hcp La [P63/mmc, no. 194] by PET-OMat-S (machine-learned potential) -> softest optical mode frequency at q = 0 (negative if unstable) 14.03 1/cm
InLiTe2 [P3m1, no. 156], +0.75% biaxial strain in the (0001) plane by DFT (PBEsol) -> softest optical mode frequency at q = 0 (negative if unstable) 35.19 1/cm